- Zn2SnO4 (P4122) with Ce at 3.12% of the Zn positions and a dopant density of 7.7×10^20 cm^-3, neutral dopants periodically arranged on sites with 4-fold oxygen coordination, undoped lattice constants from r2SCAN, SOC omitted: TASK on r²SCAN geometries (remark: the same calculation in HSE06 missed its lab check; the relaxation didn't fully converge) calculated doping-induced band gap change between the host-like band edges 0.052 eV
- c-BN, hydrogen in an interstitial position adjacent to oxygen substituting for nitrogen, charge 0, C3v symmetry, atom: the defect's O, with 3 B as neighbours: DFT (r2SCAN) largest principal self-force constant with all other atoms frozen 28.3 eV/Å², middle eigenvalue of the on-site force-constant matrix with all other atoms held fixed 27.6 eV/Å², on-site force constant along the softest direction (all other atoms fixed) 21.0 eV/Å²
- the reaction Hf(CH2)(CH3)Cp2* → Hf(CH3)Cp2* + CH2* on Hf/N-terminated HfN(100): rev-vdW-DF2 breaking Hf-C bond distance at the TS 3.37 Å, magnitude of the imaginary frequency at the transition state in the rigid-slab approximation 34 1/cm, Bader charge on the adsorbate in the transition state (net) -1.20 e, E_ZPE(TS) − E_ZPE(IS) -0.03 eV
- diamond-cubic Ge in Fd-3m, S on Ge's site next to a vacancy of Ge, at the measured lattice, charge +1, spin 1/2, about Cs symmetry, nucleus: Ge with 3 Ge at 2.47 to 2.54 Å, 3.52 Å from the atom with the most spin, mean of 2 alike: DD-PBE0 on HSE06 geometries (remark: probably depends on the cell's size; sensitive to the k-mesh; the isotropic part lacks core polarization) isotropic hyperfine coupling A_iso of the ⁷³Ge nucleus -31.3 MHz, uniaxial part (A∥ − A_iso)/2 of the Ge-73 hyperfine tensor -1.84 MHz
- corundum (Al2O3), copper in an interstitial position adjacent to gallium substituting for aluminum, charge +3, spin 1, about C1 symmetry, nucleus: Cu with 6 O at 1.90 to 1.92 Å and 1 Al at 2.28 Å, part of the defect and with the most spin: DD-PBE0 on HSE06 geometries (remark: transition-metal guests' couplings missed their lab check; the orbital term is left out, and may be large) axial hyperfine parameter b of copper-63 (A∥ = a_iso + 2b) -8.82 MHz
- unpassivated clean GaSb(110) surface, reaction As(CH3)3(g) → As(CH3)2* + CH3* (dissociative adsorption; As(CH3)2 goes to the Sb atom and CH3 to the Ga atom) at two bonded surface atoms (bare Ga and bare Sb), slab model with a 1.58 nm² lateral cell: r²SCAN+rVV10 zero-point vibrational energy (ZPVE) correction to the barrier height, measured from the adsorbed state -0.07 eV, ZPE correction to the apparent activation barrier, measured from the separated reactants -0.01 eV, zero-point energy correction to the adsorption energy before reaction 0.05 eV
- interstitial H near the interface of SiO2 on 4H-SiC(1-100), 5.6 Å into the 4H-SiC from interface 2, bonded to 1 C at charge +1, bonded to 4 Si at charge -1: hybrid DFT (HSE06) (remark: one site in one model; a metastable level; this method missed its lab check) E(+1/0) − EV in terms of the 4H-SiC valence band edge 2.38 eV, +1/0 defect level measured down from the conduction-band bottom of 4H-SiC 0.76 eV, (+1/0) charge transition level above the VBM of amorphous SiO2 4.87 eV, energy from the +1/0 transition level up to the amorphous SiO2 CBM 2.61 eV, E(0/-1) − EV in terms of the 4H-SiC valence band edge 1.16 eV, 0/-1 defect level measured down from the conduction-band bottom of 4H-SiC 1.98 eV
- Rh(Me-amd)(CO)2 adsorbed on Rh(111) precovered with 6.4 CH3 per nm², 1.57 nm² cell, Me-amd: N,N'-dimethylacetamidinate: rev-vdW-DF2 (remark: this method missed its lab check on clean surfaces; a ligand is bound by another atom than usual) change in adsorption energy relative to the clean surface (positive = weaker binding) 1.06 eV
- NbAl3 in I4/mmm, ruthenium substituting for niobium: RPBE on r²SCAN geometries (remark: not checked against measurements) solution energy of Ru relative to bulk Ru and bulk Nb 0.55 eV
- H_i point defect near the interface of a-La2O3 on a-HfO2, on the a-La2O3 side, 6.3 Å from interface 2, bonds: 1 O at charge +1, 4 La at charge -1: TASK (remark: one site in one model; a metastable level in HSE06; the H stays a proton, with its electrons on the stack's own atoms; its depth differs with its charge; the same calculation in HSE06 missed its lab check) (0/-1) charge transition level above the VBM of amorphous La2O3 0.96 eV
- a 2-atom Fe cluster on Si(111), with one CH3 on each top Si atom, unreacted with the surface: HSE06+D3(BJ)//r²SCAN+rVV10 (remark: the same calculation in r2SCAN+rVV10 missed its lab check; an atom lies within the surface; the lowest form lies wholly beneath the top layer; the flat form isn't level) energy difference between heaped or upright and flat-lying structures (former minus latter) 1.33 eV
- Al(N(CH3)2)(CH3O) adsorbed on Al-terminated D023-ZrAl3(110): optB88-vdW//rev-vdW-DF2 (remark: the same calculation in rev-vdW-DF2 missed its lab check) formation energy relative to Al(s), CH4(g), NH3(g), H2O(g) and H2(g) -0.17 eV